Relaxed structures from a DFT study of interstitial H near the interface of amorphous HfO2 on amorphous In2O3

They can include metastable forms and reference structures, such as a clean host or a free molecule. Learned potentials proposed many of the starting structures, and made any amorphous part.

A periodic cell (HHf40In52O158, net moment 1 μB), relaxed in r2SCAN:
251
Lattice="11 0 0 0 11 0 0 0 26.2338" pbc="T T T"
O 10.89 9.49 -0.001
Hf 7.716 8.14 0.221
O 5.838 9.491 0.235
Hf 5.492 5.54 0.266
O 9.523 7.167 0.288
O 10.942 4.578 0.42
O 1.059 0.847 0.546
O 3.809 6.508 0.504
In 9.829 0.227 0.645
O 7.723 0.862 0.738
In 1.751 5.709 0.683
O 2.691 3.698 0.975
O 2.786 9.714 1.105
In 5.708 0.371 1.372
In 0.743 2.902 1.379
In 4.3 8.325 1.424
O 3.765 1.305 1.574
O 6.416 7.227 1.59
O 8.662 9.358 1.656
O 9.89 1.995 1.877
In 10.727 8.368 1.904
In 7.914 2.885 2.009
O 5.527 4.662 2.045
O 1.529 7.324 2.11
In 2.114 0.184 2.447
O 6.077 2.061 2.604
In 4.171 3.113 2.677
O 1 4.815 2.871
O 8.174 4.727 3.102
O 0.181 10.233 3.059
O 5.587 10.197 3.197
O 1.347 1.994 3.271
In 7.478 9.273 3.329
In 6.353 6.038 3.416
O 4.274 7.503 3.412
In 10.118 5.374 3.561
O 10.05 7.481 3.726
In 2.341 6.493 3.824
In 10.266 1.467 3.923
O 8.229 2.02 4.042
O 3.474 4.568 4.156
O 7.173 7.626 4.438
O 2.667 10.609 4.491
In 6.304 1.014 4.555
O 4.32 2.066 4.627
In 1.56 3.635 4.642
O 10.405 3.479 4.755
In 4.218 9.101 4.835
O 7.874 10.504 4.933
In 0.786 9.646 5.043
In 8.19 3.72 5.314
O 2.224 8.093 5.3
O 6.328 5.124 5.373
O 9.202 5.542 5.648
O 1.29 5.614 5.583
In 8.958 7.574 5.603
O 10.708 0.511 5.702
In 4.742 3.803 5.81
In 3.201 0.922 6.14
O 5.087 10.758 6.12
O 6.676 2.509 6.158
O 1.817 2.586 6.435
O 10.369 8.928 6.48
O 4.592 8.009 6.636
In 8.978 10.589 6.66
In 10.743 4.936 6.946
In 2.602 6.779 7.023
In 6.003 6.456 7.089
O 7.591 7.978 7.129
O 4.174 5.281 7.301
O 4.22 2.431 7.427
O 9.722 3.146 7.54
In 0.33 1.619 7.566
O 1.897 10.91 7.629
In 5.695 9.473 7.843
In 6.051 1.516 7.856
O 7.401 10.868 8.06
O 1.525 5.014 8.164
O 10.053 6.44 8.278
O 10.109 0.133 8.405
In 2.936 3.607 8.557
O 7.279 5.258 8.587
In 0.358 9.313 8.564
O 1.705 7.723 8.659
O 4.746 0.15 8.978
In 8.259 7.242 9.021
O 5.952 7.766 9.05
O 1.512 2.159 9.418
In 8.689 3.607 9.357
In 2.682 0.269 9.646
O 6.661 2.549 9.579
In 0.623 6.084 9.687
O 9.533 8.871 9.684
In 8.647 10.891 9.992
In 5.971 4.662 10.102
O 4.059 4.001 10.251
O 10.338 4.496 10.26
O 1.138 10.101 10.455
O 9.291 1.91 10.668
In 5.604 1.039 10.845
O 6.718 10.21 10.842
O 3.792 9.153 10.91
In 0.313 2.84 11.101
In 5.775 8.25 11.067
O 7.833 7.38 11.163
O 3.614 0.989 11.444
O 7.623 4.407 11.429
O 0.497 7.203 11.442
O 1.66 4.779 11.535
O 5.382 6.161 11.568
H 3.977 9.862 11.554
In 9.659 8.301 11.782
In 1.879 8.74 11.846
In 3.63 5.107 12.073
O 9.041 10.313 12.053
O 6.72 1.332 12.541
In 8.272 2.729 12.488
O 0.918 1.545 12.761
In 7.489 6.039 12.758
O 10.238 3.665 12.939
In 0.13 5.524 12.874
In 3.011 2.109 13.11
O 4.525 3.521 13.171
O 5.855 8.74 13.168
In 7.184 10.373 13.189
O 0.217 9.04 13.319
O 9.427 6.824 13.355
In 10.421 10.957 13.424
O 3.096 8.807 13.559
O 9.245 1.579 14.042
O 3.87 5.967 14.087
O 1.675 3.82 14.2
O 7.255 3.586 14.314
O 6.424 6.159 14.533
O 3.65 0.858 14.616
Hf 0.15 2.615 14.617
O 8.801 9.343 14.643
O 0.692 6.322 14.738
Hf 4.632 7.941 14.674
In 2.255 10.269 14.813
Hf 5.381 4.247 14.873
Hf 10.424 7.99 15.127
O 6.905 0.329 15.157
O 0.545 0.483 15.162
Hf 2.379 5.447 15.504
Hf 7.957 2.167 15.654
O 9.73 3.584 15.707
O 1.209 8.714 15.739
O 6.248 8.437 15.834
O 3.598 3.819 15.954
O 3.882 9.643 16.086
Hf 4.934 0.532 16.212
O 9.154 6.471 16.205
O 5.905 2.54 16.289
O 3.392 7.084 16.294
Hf 7.145 6.816 16.502
Hf 8.09 10.01 16.479
O 9.169 0.763 16.597
O 0.937 2.405 16.608
O 5.751 5.287 16.729
O 10.026 9.231 16.885
Hf 9.4 4.703 17.304
Hf 0.134 0.729 17.402
O 1.74 5.011 17.372
Hf 2.343 8.447 17.378
O 8.07 3.176 17.516
O 6.274 10.672 17.492
O 3.673 1.106 17.63
Hf 2.593 3.082 17.664
O 7.819 8.31 17.786
O 1.527 10.336 17.874
Hf 6.275 3.924 18.044
O 0.699 7.432 18.132
O 7.667 5.574 18.277
O 4.427 3.383 18.567
O 10.621 4.416 18.794
Hf 9.977 8.571 18.84
O 8.519 10.315 18.815
O 10.104 1.517 19.034
O 1.518 1.617 18.958
Hf 6.598 9.62 19.134
O 3.196 8.987 19.205
Hf 2.941 0.091 19.379
Hf 1.228 5.786 19.372
O 5.842 7.788 19.39
O 2.15 3.847 19.636
O 3.166 6.237 19.563
O 9.083 7.152 19.903
O 4.983 10.668 19.912
Hf 0.256 2.885 20.133
O 6.15 4.425 20.105
Hf 7.161 6.363 20.237
O 10.537 9.866 20.261
Hf 8.966 0.55 20.418
Hf 4.112 3.608 20.535
Hf 4.04 7.619 20.541
O 7.225 1.752 20.576
O 0.524 7.389 20.646
O 3.68 1.647 20.79
O 7.213 10.195 21.051
O 0.311 4.874 21.18
O 1.958 10.69 21.216
O 9.601 2.443 21.336
O 8.456 5.089 21.294
Hf 5.65 0.723 21.538
O 5.498 6.61 21.542
Hf 7.475 3.438 21.826
Hf 9.924 6.49 21.844
Hf 0.877 9.047 21.755
O 1.108 2.42 21.985
O 3.227 4.69 21.963
O 7.824 7.555 21.984
O 5.398 2.797 22.148
O 2.802 7.995 22.081
O 9.345 0.081 22.367
O 10.031 8.486 22.645
O 4.276 10.875 22.72
Hf 2.504 1.025 22.811
Hf 8.065 9.521 22.882
Hf 1.345 4.409 23.016
O 6.49 4.737 23.192
O 0.643 6.41 23.217
Hf 10.255 1.736 23.283
Hf 6.55 6.755 23.403
O 6.804 0.278 23.496
O 8.243 2.735 23.507
Hf 4.464 4.37 23.606
O 6.177 8.788 23.633
O 0.841 0.541 23.814
O 3.009 2.794 23.793
O 1.172 8.981 23.844
O 9.19 6.25 23.89
O 10.785 3.605 24.004
O 4.629 6.389 24.056
Hf 2.646 7.266 24.065
O 2.536 5.193 24.469
Hf 5.049 10.269 24.539
Hf 10.478 7.838 24.702
O 8.586 8.982 24.795
O 3.163 0.42 24.85
O 3.532 8.898 24.928
O 9.378 1.064 25.01
Hf 7.451 1.73 25.095
In 9.4 4.695 25.287
O 6.939 6.518 25.434
O 4.978 3.869 25.505
Hf 1.787 10.104 25.543
O 5.496 1.121 25.551
O 1.259 7.297 25.62
In 3.542 2.245 25.863
O 7.866 3.544 26.157

A periodic cell (HHf40In52O158, charge -1), relaxed in r2SCAN:
251
Lattice="11 0 0 0 11 0 0 0 26.2338" pbc="T T T"
O 10.893 9.511 0.02
Hf 7.709 8.185 0.208
O 5.886 9.506 0.2
Hf 5.516 5.554 0.327
O 9.526 7.17 0.262
O 0.007 4.606 0.401
In 9.849 0.259 0.643
O 1.072 0.854 0.573
O 3.868 6.558 0.604
In 1.798 5.758 0.663
O 7.742 0.887 0.75
O 2.726 3.721 0.997
O 2.836 9.697 1.127
In 5.737 0.37 1.38
In 0.767 2.941 1.412
O 3.787 1.309 1.593
In 4.409 8.378 1.579
O 6.473 7.266 1.675
O 8.664 9.35 1.671
O 9.895 2.025 1.891
In 10.701 8.356 1.926
In 7.917 2.916 2.058
O 5.591 4.63 2.084
O 1.5 7.312 2.146
In 2.132 0.171 2.459
O 6.11 2.009 2.664
In 4.196 3.101 2.698
O 1.016 4.796 2.88
O 8.254 4.812 2.945
O 5.527 10.014 3.05
O 0.199 10.208 3.057
O 1.365 1.98 3.275
In 7.444 9.166 3.316
In 6.48 5.961 3.468
O 4.277 7.468 3.516
In 10.141 5.353 3.615
In 2.362 6.475 3.842
O 10.009 7.472 3.759
In 10.271 1.482 3.913
O 8.238 2.09 4.123
O 3.503 4.543 4.163
O 7.15 7.593 4.541
O 2.666 10.569 4.491
In 6.325 1.002 4.624
O 4.328 2.05 4.632
In 1.59 3.626 4.649
O 10.445 3.465 4.75
O 7.882 10.491 4.841
In 4.248 9.057 4.949
In 0.795 9.616 5.036
O 6.424 5.017 5.413
O 2.248 8.077 5.351
In 8.282 3.601 5.598
O 1.291 5.606 5.572
O 10.675 0.478 5.662
O 9.228 5.498 5.685
In 8.948 7.524 5.676
In 4.792 3.733 5.828
O 5.098 10.738 6.046
In 3.221 0.875 6.128
O 6.662 2.404 6.273
O 1.823 2.538 6.405
O 10.355 8.912 6.449
In 8.95 10.558 6.612
O 4.647 7.992 6.77
In 10.792 4.94 6.999
In 2.659 6.763 7.046
O 4.183 5.225 7.204
In 6.025 6.347 7.164
O 7.604 7.925 7.246
O 9.675 3.096 7.383
In 0.315 1.56 7.492
O 4.195 2.353 7.466
O 1.85 10.879 7.572
In 5.977 1.4 7.991
O 7.389 10.805 7.993
O 1.603 5.03 8.13
In 5.819 9.276 8.145
O 10.155 6.493 8.267
O 10.088 0.081 8.364
O 7.386 5.121 8.529
In 0.348 9.259 8.544
In 2.955 3.584 8.575
O 1.735 7.726 8.637
O 4.641 10.964 8.934
In 8.312 7.083 9.091
O 5.93 7.373 9.135
O 1.442 2.164 9.315
In 8.727 3.41 9.294
O 6.815 2.463 9.53
In 2.594 0.354 9.58
In 0.726 6.05 9.705
O 9.578 8.817 9.687
O 10.444 4.348 9.94
In 8.573 10.74 9.961
O 4.124 4.23 10.105
In 6.123 4.463 10.124
O 6.672 9.709 10.352
O 1.26 10.005 10.438
O 9.36 1.683 10.669
In 5.22 0.092 11.088
In 0.305 2.853 11.075
O 3.534 1.332 11.223
O 8.003 7.164 11.197
In 5.728 7.815 11.19
H 3.996 9.69 11.2
O 7.899 4.148 11.293
O 3.626 7.236 11.286
O 1.703 4.619 11.484
O 0.57 7.137 11.451
In 2.172 8.611 11.695
O 5.821 5.752 11.816
In 9.754 8.213 11.765
In 3.705 5.273 11.929
O 8.934 10.168 12.084
In 8.086 2.368 12.317
O 6.647 0.83 12.363
O 0.929 1.567 12.708
In 7.807 5.68 12.75
O 10.241 3.682 12.867
In 0.319 5.454 12.901
In 2.998 2.223 13.031
In 10.498 0.009 13.188
O 4.433 3.659 13.155
O 5.825 8.669 13.166
O 0.157 9.05 13.287
O 9.587 6.75 13.392
In 7.279 10.123 13.455
O 3.032 8.976 13.577
O 9.211 1.535 13.936
O 7.148 3.401 14.037
O 1.62 3.882 14.22
O 4.074 6.047 14.219
O 3.638 0.954 14.557
Hf 0.089 2.643 14.575
O 6.909 5.927 14.615
O 0.864 6.414 14.679
Hf 4.478 8.071 14.709
Hf 5.418 4.334 14.787
In 2.179 10.394 14.803
O 8.729 9.196 14.87
Hf 10.475 7.936 15.014
O 0.463 0.542 15.083
O 6.915 0.375 15.186
Hf 2.465 5.484 15.529
Hf 7.931 2.262 15.571
O 9.656 3.67 15.605
O 1.115 8.819 15.762
O 3.605 3.841 15.942
O 6.1 8.369 15.85
O 3.82 9.761 16.072
Hf 4.901 0.623 16.176
O 5.906 2.642 16.223
O 9.326 6.565 16.287
O 3.304 7.199 16.318
Hf 7.199 6.875 16.424
O 9.141 0.965 16.579
O 0.885 2.447 16.584
Hf 8.147 10.182 16.602
O 5.702 5.415 16.69
O 10.144 9.724 17.137
Hf 9.411 4.756 17.274
Hf 0.078 0.733 17.408
O 8.021 3.286 17.443
O 1.735 5.073 17.366
Hf 2.279 8.555 17.387
O 6.209 10.691 17.465
O 3.688 1.206 17.621
Hf 2.555 3.119 17.639
O 7.929 8.417 17.749
O 1.624 10.462 17.844
Hf 6.228 4.042 17.98
O 7.668 5.659 18.229
O 0.667 7.521 18.162
O 4.394 3.482 18.551
O 10.607 4.464 18.791
Hf 9.968 8.64 18.849
O 8.384 10.478 18.858
O 1.504 1.679 18.961
O 10.092 1.556 19.055
Hf 6.535 9.699 19.143
O 3.191 9.043 19.216
Hf 2.934 0.169 19.376
Hf 1.206 5.841 19.377
O 5.85 7.841 19.373
O 2.122 3.905 19.634
O 3.152 6.267 19.59
O 9.069 7.197 19.92
O 4.962 10.763 19.915
Hf 0.245 2.938 20.133
O 6.144 4.494 20.071
Hf 7.161 6.415 20.212
O 10.492 9.922 20.273
Hf 8.926 0.634 20.446
Hf 4.091 3.693 20.52
Hf 4.034 7.665 20.53
O 7.2 1.821 20.611
O 0.515 7.446 20.665
O 3.668 1.731 20.792
O 7.153 10.25 21.09
O 0.296 4.936 21.187
O 1.942 10.757 21.211
O 9.585 2.513 21.345
O 8.433 5.149 21.309
O 5.498 6.663 21.532
Hf 5.623 0.798 21.557
Hf 7.451 3.506 21.844
Hf 0.863 9.113 21.758
Hf 9.902 6.552 21.85
O 1.095 2.488 21.997
O 3.202 4.741 21.984
O 7.814 7.614 21.996
O 2.795 8.058 22.064
O 5.374 2.878 22.155
O 9.318 0.143 22.386
O 10.023 8.544 22.654
O 4.258 10.94 22.735
Hf 2.478 1.079 22.828
Hf 8.047 9.574 22.888
Hf 1.322 4.466 23.031
O 6.476 4.789 23.221
O 0.634 6.468 23.238
Hf 10.238 1.802 23.29
Hf 6.531 6.805 23.398
O 6.786 0.33 23.528
O 8.213 2.767 23.509
Hf 4.447 4.417 23.622
O 6.173 8.834 23.641
O 0.817 0.602 23.805
O 3.001 2.836 23.822
O 1.172 9.041 23.84
O 9.178 6.305 23.899
O 10.75 3.677 24.006
O 4.599 6.446 24.024
Hf 2.644 7.319 24.038
O 2.518 5.246 24.5
Hf 5.048 10.312 24.549
Hf 10.483 7.89 24.702
O 8.597 9.037 24.806
O 3.144 0.445 24.878
O 3.541 8.934 24.901
O 9.383 1.131 25.028
Hf 7.454 1.782 25.118
In 9.405 4.787 25.349
O 4.971 3.926 25.524
O 6.901 6.569 25.454
O 5.493 1.165 25.584
O 1.295 7.387 25.632
Hf 1.817 10.085 25.59
In 3.548 2.268 25.883
O 7.872 3.589 26.179

A periodic cell (HHf40In52O158, charge -1), relaxed in r2SCAN:
251
Lattice="11 0 0 0 11 0 0 0 26.2338" pbc="T T T"
O 10.895 9.509 0.025
Hf 7.725 8.169 0.205
Hf 5.586 5.502 0.328
O 9.531 7.161 0.257
O 5.857 9.492 0.253
O 0.006 4.598 0.419
O 3.905 6.481 0.54
In 9.852 0.257 0.616
O 1.085 0.844 0.58
In 1.821 5.725 0.565
O 7.746 0.89 0.742
O 2.732 3.702 1.001
O 2.816 9.678 1.129
In 5.743 0.363 1.389
In 0.778 2.937 1.437
In 4.36 8.313 1.443
O 3.79 1.286 1.597
O 6.516 7.223 1.662
O 8.68 9.348 1.669
O 9.922 2 1.882
In 10.722 8.335 1.912
In 7.943 2.876 2.044
O 5.582 4.627 2.108
O 1.502 7.249 2.093
In 2.137 0.157 2.457
O 6.107 2.036 2.637
In 4.191 3.083 2.703
O 1.026 4.756 2.915
O 8.265 4.73 3.037
O 0.211 10.19 3.089
O 5.638 10.15 3.197
O 1.389 1.956 3.301
In 7.496 9.149 3.329
O 4.263 7.489 3.407
In 6.507 5.935 3.462
In 10.164 5.331 3.642
O 10.003 7.447 3.739
In 2.361 6.432 3.798
In 10.296 1.399 3.899
O 8.257 1.973 4.074
O 3.501 4.508 4.19
O 7.156 7.567 4.528
O 2.701 10.544 4.488
In 6.353 0.929 4.554
O 4.354 1.989 4.636
O 10.422 3.395 4.727
In 1.564 3.607 4.691
In 4.25 9.027 4.865
O 7.919 10.414 4.917
In 0.823 9.596 5.068
O 2.252 8.032 5.29
O 6.435 4.987 5.413
In 8.326 3.551 5.514
O 1.252 5.579 5.589
O 10.72 0.463 5.693
O 9.255 5.468 5.713
In 8.964 7.498 5.667
In 4.818 3.694 5.812
In 3.219 0.859 6.117
O 5.125 10.668 6.129
O 6.703 2.362 6.205
O 1.84 2.555 6.462
O 10.375 8.875 6.464
O 4.639 7.887 6.642
In 9.004 10.535 6.653
In 2.634 6.701 6.998
In 10.751 4.938 7.115
O 4.188 5.165 7.229
In 6.032 6.301 7.154
O 7.597 7.857 7.209
O 4.23 2.305 7.449
O 9.629 3.062 7.397
In 0.339 1.546 7.541
O 1.903 10.87 7.541
In 6.009 1.309 7.844
In 5.767 9.279 7.884
O 7.426 10.733 8.05
O 1.593 5.024 8.163
O 10.132 6.547 8.323
O 10.144 0.044 8.396
In 2.953 3.557 8.511
O 7.285 5.101 8.581
O 1.74 7.684 8.579
In 0.322 9.168 8.596
O 4.724 10.878 8.96
In 8.274 7.122 9.119
O 5.943 7.574 9.111
In 8.666 3.425 9.313
O 1.516 2.112 9.356
In 2.664 0.25 9.543
O 6.624 2.327 9.572
O 9.537 8.82 9.746
O 10.445 4.353 9.822
In 0.753 6.085 9.767
In 8.66 10.768 10.014
O 4.023 4.123 10.168
In 6.016 4.432 10.164
O 1.34 9.909 10.394
O 9.35 1.78 10.598
In 5.643 0.728 10.828
O 6.749 9.953 10.771
In 0.347 2.96 11.043
O 7.885 7.22 11.204
O 3.571 7.404 11.239
In 5.701 7.95 11.164
O 3.657 0.991 11.254
O 7.811 4.197 11.256
O 1.61 4.784 11.486
O 0.453 7.19 11.496
O 5.701 5.823 11.744
In 3.615 5.355 11.929
In 9.617 8.219 11.885
In 2.028 8.622 11.932
O 9.096 10.311 12.107
In 8.315 2.549 12.408
O 6.747 1.167 12.496
O 0.995 1.791 12.702
O 10.18 3.707 12.816
In 7.623 5.735 12.796
In 3.111 2.043 12.944
H 1.784 10.577 12.867
In 0.192 5.533 13.013
O 4.41 3.593 13.083
O 5.88 8.718 13.145
In 10.723 0.015 13.218
In 7.268 10.272 13.295
O 9.408 6.682 13.423
O 0.002 8.936 13.406
O 3.17 8.683 13.699
O 9.302 1.549 13.994
O 7.213 3.648 14.139
O 3.899 5.895 14.122
O 1.47 4.091 14.262
O 6.451 6.229 14.522
O 3.771 0.941 14.55
Hf 0.12 2.683 14.594
Hf 4.716 7.778 14.594
In 2.334 10.34 14.69
Hf 5.293 4.293 14.792
O 0.717 6.508 14.823
O 8.593 9.191 14.799
O 0.567 0.607 15.123
O 6.904 0.402 15.171
Hf 10.425 8.089 15.195
Hf 2.359 5.55 15.548
Hf 7.937 2.262 15.574
O 9.659 3.676 15.621
O 1.183 8.925 15.752
O 3.537 3.858 15.928
O 6.041 8.441 15.954
Hf 4.897 0.619 16.233
O 5.892 2.652 16.221
O 9.183 6.539 16.269
O 3.367 7.204 16.271
O 3.727 9.909 16.297
Hf 7.141 6.908 16.471
Hf 8.085 10.149 16.531
O 9.135 0.911 16.585
O 0.869 2.514 16.612
O 5.721 5.373 16.674
O 10.056 9.483 16.943
Hf 9.389 4.762 17.275
Hf 2.366 8.622 17.323
Hf 0.096 0.78 17.358
O 1.738 5.105 17.409
O 8.031 3.263 17.454
O 6.259 10.77 17.511
O 3.659 1.264 17.664
Hf 2.553 3.151 17.663
O 7.843 8.413 17.772
Hf 6.237 4.024 17.986
O 1.456 10.425 17.998
O 0.676 7.533 18.121
O 7.636 5.653 18.25
O 4.386 3.544 18.552
O 10.596 4.5 18.796
Hf 9.992 8.66 18.836
O 8.477 10.423 18.841
O 10.09 1.581 19.035
O 1.495 1.72 18.957
Hf 6.577 9.701 19.14
O 3.182 9.06 19.22
Hf 2.908 0.188 19.369
Hf 1.21 5.883 19.351
O 5.843 7.861 19.381
O 3.163 6.269 19.616
O 2.117 3.931 19.658
O 9.076 7.228 19.9
O 4.961 10.757 19.91
Hf 0.235 2.969 20.12
O 6.15 4.492 20.089
Hf 7.159 6.428 20.206
O 10.494 9.94 20.296
Hf 8.955 0.63 20.427
Hf 4.083 3.727 20.52
Hf 4.032 7.698 20.515
O 7.208 1.824 20.6
O 0.512 7.478 20.647
O 3.676 1.752 20.781
O 7.175 10.267 21.078
O 0.284 4.962 21.195
O 1.943 10.788 21.224
O 9.584 2.527 21.34
O 8.434 5.17 21.304
Hf 5.614 0.816 21.518
O 5.5 6.672 21.52
Hf 0.864 9.138 21.745
Hf 7.453 3.517 21.827
Hf 9.909 6.57 21.834
O 1.091 2.508 22
O 3.198 4.754 22.005
O 7.818 7.631 21.994
O 2.801 8.09 22.06
O 5.375 2.89 22.154
O 9.324 0.162 22.387
O 10.028 8.559 22.656
O 4.273 10.965 22.739
Hf 2.475 1.096 22.827
Hf 8.057 9.59 22.887
Hf 1.318 4.483 23.02
O 6.479 4.799 23.221
O 0.658 6.498 23.223
Hf 10.241 1.824 23.279
Hf 6.513 6.819 23.374
O 6.804 0.335 23.547
O 8.212 2.788 23.508
Hf 4.455 4.416 23.62
O 6.179 8.848 23.653
O 0.818 0.629 23.818
O 3.009 2.842 23.83
O 1.178 9.068 23.831
O 9.213 6.312 23.895
O 10.753 3.695 24.011
O 4.583 6.452 23.982
Hf 2.649 7.333 24.012
O 2.502 5.254 24.522
Hf 5.051 10.33 24.536
Hf 10.491 7.897 24.685
O 8.605 9.048 24.81
O 3.148 0.442 24.876
O 3.552 8.93 24.917
O 9.382 1.159 25.026
Hf 7.45 1.789 25.1
In 9.412 4.792 25.346
O 6.905 6.577 25.43
O 4.987 3.904 25.519
O 5.496 1.155 25.592
O 1.304 7.411 25.617
Hf 1.812 10.088 25.579
In 3.551 2.257 25.883
O 7.851 3.625 26.192

A periodic cell (HHf40In52O158, charge -1), relaxed in r2SCAN:
251
Lattice="11 0 0 0 11 0 0 0 26.2338" pbc="T T T"
O 10.891 9.508 0.018
Hf 7.723 8.166 0.206
Hf 5.606 5.484 0.329
O 9.527 7.175 0.27
O 5.838 9.484 0.263
O 10.992 4.589 0.412
In 1.819 5.711 0.541
O 3.915 6.455 0.527
In 9.838 0.247 0.619
O 1.073 0.841 0.571
O 7.731 0.89 0.741
O 2.72 3.693 0.993
O 2.801 9.673 1.117
In 5.727 0.354 1.392
In 0.765 2.927 1.428
In 4.335 8.295 1.415
O 3.776 1.28 1.595
O 6.525 7.2 1.655
O 8.671 9.363 1.67
O 9.911 1.99 1.884
In 10.721 8.327 1.902
In 7.932 2.864 2.044
O 5.579 4.614 2.109
O 1.502 7.233 2.072
In 2.125 0.146 2.451
O 6.095 2.028 2.637
In 4.182 3.075 2.697
O 1.013 4.739 2.901
O 8.252 4.707 3.06
O 0.21 10.171 3.086
O 5.638 10.155 3.213
O 1.372 1.943 3.293
In 7.499 9.156 3.336
O 4.258 7.489 3.387
In 6.497 5.934 3.456
In 10.159 5.324 3.629
O 9.991 7.441 3.725
In 2.357 6.424 3.779
In 10.288 1.392 3.905
O 8.248 1.954 4.067
O 3.49 4.507 4.178
In 6.338 0.923 4.548
O 7.141 7.568 4.523
O 2.696 10.534 4.483
O 4.334 1.988 4.631
O 10.416 3.391 4.736
In 1.562 3.592 4.673
In 4.247 9.024 4.85
O 7.899 10.4 4.95
In 0.815 9.587 5.074
O 2.247 8.02 5.277
O 6.414 4.982 5.4
In 8.3 3.553 5.485
O 1.236 5.573 5.556
O 10.695 0.433 5.687
O 9.236 5.465 5.692
In 8.953 7.493 5.65
In 4.795 3.692 5.809
In 3.201 0.848 6.115
O 5.116 10.676 6.137
O 6.686 2.361 6.186
O 1.815 2.518 6.433
O 10.368 8.85 6.474
O 4.632 7.891 6.63
In 8.981 10.506 6.685
In 2.617 6.688 6.981
In 10.745 4.894 7.053
In 6.024 6.296 7.137
O 4.18 5.17 7.225
O 7.598 7.848 7.206
O 4.213 2.307 7.44
O 9.61 3.039 7.376
In 0.317 1.522 7.524
O 1.873 10.829 7.529
In 5.995 1.293 7.807
In 5.73 9.268 7.896
O 1.592 4.975 8.103
O 7.392 10.701 8.1
O 10.116 6.447 8.333
O 10.111 0.041 8.406
In 2.955 3.539 8.546
O 7.289 5.079 8.543
O 1.7 7.643 8.566
In 0.32 9.176 8.583
O 4.677 10.895 8.931
In 8.275 7.074 9.091
O 5.928 7.545 9.094
O 1.509 2.073 9.33
In 8.697 3.389 9.305
In 2.64 0.243 9.544
O 6.625 2.311 9.534
In 0.748 5.981 9.724
O 9.508 8.837 9.734
O 10.508 4.21 9.844
In 6.043 4.409 10.131
In 8.569 10.73 10.074
O 4.056 4.079 10.181
O 1.337 9.891 10.376
O 9.293 1.696 10.62
In 5.553 0.789 10.768
O 6.548 9.931 10.829
In 0.359 2.786 11.081
In 5.66 7.869 11.142
O 7.86 4.19 11.214
O 7.937 7.164 11.164
O 3.589 1.024 11.276
O 3.532 7.354 11.253
O 1.681 4.712 11.437
O 0.401 7.108 11.416
O 5.742 5.77 11.717
In 9.624 8.231 11.829
In 1.94 8.547 11.846
In 3.662 5.353 11.964
O 8.77 10.168 12.242
In 8.259 2.52 12.38
O 6.62 1.209 12.46
O 1.067 1.689 12.756
O 10.216 3.659 12.789
In 7.67 5.752 12.757
In 0.263 5.439 12.894
In 3.101 2.174 12.957
O 4.44 3.682 13.133
O 5.955 8.31 13.153
O 0.143 9.028 13.241
In 6.795 10.252 13.241
O 9.517 6.723 13.419
O 3.073 9.088 13.499
In 10.049 10.731 13.791
O 9.282 1.637 13.991
O 7.22 3.548 14.045
O 1.549 4.048 14.227
O 4.084 6.087 14.175
H 5.189 10.313 14.33
Hf 0.172 2.638 14.553
O 0.956 6.522 14.551
O 3.494 1.09 14.659
O 6.896 5.983 14.674
Hf 4.531 8.201 14.704
In 2.151 10.442 14.737
Hf 5.423 4.38 14.798
Hf 10.495 7.835 15.034
O 8.936 9.289 14.988
O 0.453 0.545 15.135
O 7.069 0.481 15.221
Hf 2.487 5.529 15.489
Hf 7.968 2.339 15.572
O 9.735 3.733 15.599
O 1.04 8.884 15.761
O 3.625 3.892 15.911
O 6.11 8.39 15.911
Hf 4.942 0.583 16.052
O 3.703 9.782 16.115
O 5.928 2.699 16.19
O 9.351 6.595 16.318
O 3.319 7.251 16.259
O 0.958 2.469 16.542
Hf 7.196 6.909 16.479
O 9.215 1.052 16.571
O 5.695 5.447 16.726
Hf 8.181 10.288 16.662
Hf 9.444 4.766 17.269
O 1.767 5.101 17.345
Hf 2.319 8.623 17.327
O 10.155 9.88 17.345
Hf 0.113 0.781 17.449
O 6.136 10.615 17.396
O 8.052 3.315 17.454
O 3.724 1.204 17.578
Hf 2.607 3.125 17.59
O 8.003 8.483 17.805
O 1.619 10.476 17.903
Hf 6.245 4.055 17.978
O 0.7 7.507 18.102
O 7.683 5.678 18.242
O 4.424 3.477 18.549
O 10.642 4.476 18.782
O 8.216 10.746 18.814
O 1.535 1.721 18.945
Hf 10.07 8.584 18.87
O 10.121 1.592 19.086
Hf 6.517 9.738 19.122
O 3.247 9.061 19.167
Hf 2.974 0.213 19.32
Hf 1.251 5.85 19.325
O 5.878 7.848 19.353
O 2.15 3.927 19.618
O 3.19 6.264 19.59
O 9.082 7.186 19.938
O 4.974 10.808 19.913
Hf 0.27 2.967 20.131
O 6.154 4.511 20.08
Hf 7.171 6.433 20.204
O 10.407 9.935 20.295
Hf 8.923 0.668 20.441
Hf 4.098 3.723 20.508
Hf 4.045 7.698 20.494
O 0.507 7.512 20.589
O 7.197 1.859 20.658
O 3.677 1.76 20.801
O 7.148 10.258 21.102
O 0.314 4.968 21.17
O 1.931 10.784 21.185
O 8.442 5.168 21.327
O 9.595 2.542 21.36
O 5.498 6.691 21.51
Hf 5.629 0.826 21.557
Hf 0.858 9.152 21.738
Hf 9.918 6.564 21.83
Hf 7.451 3.539 21.864
O 1.107 2.513 21.993
O 3.201 4.756 21.989
O 7.815 7.628 22.012
O 2.794 8.1 22.025
O 5.368 2.909 22.179
O 9.307 0.169 22.408
O 10.027 8.555 22.653
O 4.261 10.947 22.735
Hf 2.479 1.092 22.802
Hf 8.057 9.587 22.877
Hf 1.33 4.48 23.009
O 6.471 4.821 23.235
O 0.686 6.507 23.179
Hf 10.24 1.82 23.285
Hf 6.481 6.842 23.37
O 6.784 0.363 23.546
O 8.222 2.821 23.543
Hf 4.448 4.418 23.615
O 6.174 8.866 23.662
O 0.818 0.621 23.794
O 3.003 2.84 23.82
O 1.176 9.068 23.818
O 9.253 6.304 23.908
O 10.771 3.692 24.003
O 4.557 6.465 23.953
Hf 2.634 7.335 23.986
O 2.497 5.252 24.517
Hf 5.035 10.332 24.54
Hf 10.482 7.898 24.684
O 8.599 9.048 24.811
O 3.139 0.445 24.867
O 3.539 8.929 24.911
O 9.376 1.168 25.036
Hf 7.439 1.788 25.107
In 9.406 4.76 25.327
O 6.897 6.586 25.417
O 4.982 3.901 25.512
O 5.484 1.152 25.6
O 1.293 7.398 25.599
Hf 1.802 10.094 25.566
In 3.543 2.256 25.876
O 7.825 3.636 26.205
